Computed values

Task: estimate the DFT (LDA) result for the MgPtAs (110) surface in F4̄3m (t_film = 10.7 Å).
Answer: DOS near E_F (about ±0.2 eV) 0.355 states/eV per atom

Task: estimate the DFT (LDA) result for the (10-10) surface of Sr6ZnBi2 in P-62m (7.6 Å film) (remark: doubtful).
Answer: DOS near E_F (about ±0.2 eV) 0.428 states/eV per atom

Task: estimate the r2SCAN+SOC result for BaPtPdAl₂ in Cmme.
Answer: DOS near E_F (about ±0.2 eV) 0.594 states/eV per atom

Q: What does DFT (LDA) give for the Zn₄Ga₅Al₂ (001) surface in C2/m (t_film = 12.1 Å)?
A: The DOS near E_F (about ±0.2 eV) is 0.369 states/eV per atom.

Q: What does r2SCAN+SOC give for the RhCu₅ (101̄0) surface in R32 (t_film = 7.6 Å)?
A: The DOS near E_F (about ±0.2 eV) is 0.478 states/eV per atom.

Q: What does DFT-r2SCAN give for the Ta₂WCo₉ (0001) surface in P3̄m1 (t_film = 18.6 Å)?
A: The DOS near E_F (about ±0.2 eV) is 0.949 states/eV per atom.

Q: What does DFT (LDA) give for LaRu₂GeP in I4mm?
A: The DOS near E_F (about ±0.2 eV) is 0.457 states/eV per atom.

Q: What does DFT-r2SCAN give for a slab model of the (0001) surface of Sc₃Zr (thickness ~8 Å, Lu replacing the outermost Sc atoms)?
A: The DOS near E_F (about ±0.2 eV) is 1.410 states/eV per atom.

Q: What does DFT-r2SCAN give for the Sc₅As₄Se (110) surface in I4/m (t_film = 18.1 Å)?
A: The DOS near E_F (about ±0.2 eV) is 0.239 states/eV per atom.

Task: estimate the DFT-r2SCAN result for the RhCoPt₂ (112̄0) surface in R3̄m (t_film = 9.4 Å).
Answer: DOS near E_F (about ±0.2 eV) 1.125 states/eV per atom, spin polarization ratio near the Fermi energy -34.58 % and largest local spin magnetic moment μ_spin 2.277 Bohr magnetons

Q: What does HSE12 give for the Ta₂RuN₃ (101̄0) surface in P6̄2m (t_film = 8.9 Å)?
A: The DOS near E_F (about ±0.2 eV) is 0.246 states/eV per atom.

Q: What does vdW-DF3-opt2 give for the (010) surface of BaCu2Si in Pmmn (13.1 Å film)?
A: The DOS near E_F (about ±0.2 eV) is 0.399 states/eV per atom.

Task: estimate the r2SCAN+SOC result for La₃AuAg₃ in Imm2.
Answer: DOS near E_F (about ±0.2 eV) 0.840 states/eV per atom

Q: What does DFT-PBEsol give for the WPd₄ (101̄1) surface in R3̄m (t_film = 7.1 Å)?
A: The DOS near E_F (about ±0.2 eV) is 1.363 states/eV per atom.

Q: What does DFT-HSE06 give for the HfPtCuIn (110) surface in F4̄3m (t_film = 6.8 Å) (remark: doubtful)?
A: The DOS near E_F (about ±0.2 eV) is 0.549 states/eV per atom.

Q: What does r2SCAN+SOC give for Ir₂Rh in Immm?
A: The DOS near E_F (about ±0.2 eV) is 0.937 states/eV per atom and the ⟨v_F⟩ is 5.277 10⁵ m/s.

Task: estimate the DFT (LDA) result for VTeSe₄ in C2/m.
Answer: DOS near E_F (about ±0.2 eV) 0.534 states/eV per atom, spin polarization ratio near the Fermi energy 83.48 % and largest local spin magnetic moment μ_spin 1.199 Bohr magnetons

Q: What does DFT-HSE06 give for the CoNi₂Te₂ (010) surface in Ibam (t_film = 5.2 Å)?
A: The DOS near E_F (about ±0.2 eV) is 0.610 states/eV per atom.

Q: What does DFT-r2SCAN give for a (110) film of Pt8Pd (about 12 Å thick ({100} on the underlying cubic axes))?
A: The DOS near E_F (about ±0.2 eV) is 1.754 states/eV per atom.

Task: estimate the DFT-HSE06 result for the (001) surface of Ni2SeTe2 in P-1 (14.9 Å film).
Answer: DOS near E_F (about ±0.2 eV) 0.467 states/eV per atom

Q: What does DFT-PBEsol give for the MgLa₃Al₂ (110) surface in P4/mmm (t_film = 7.9 Å)?
A: The DOS near E_F (about ±0.2 eV) is 1.086 states/eV per atom.

Task: estimate the OFR2 result for ThAu2In in Fm-3m (remark: doubtful).
Answer: DOS near E_F (about ±0.2 eV) 0.447 states/eV per atom and ⟨v_F⟩ 8.294 10⁵ m/s

Task: estimate the DFT-HSE06 result for the CaPtCuGa₂ (100) surface in I4̄m2 (t_film = 4.1 Å) (remark: doubtful).
Answer: DOS near E_F (about ±0.2 eV) 0.414 states/eV per atom

Task: estimate the DFT (LDA) result for a sheet of MnPSe4 in C2/m (2 layers).
Answer: DOS near E_F (about ±0.2 eV) 0.242 states/eV per atom, spin polarization ratio near the Fermi energy -1.76 % and largest local spin magnetic moment μ_spin 2.573 Bohr magnetons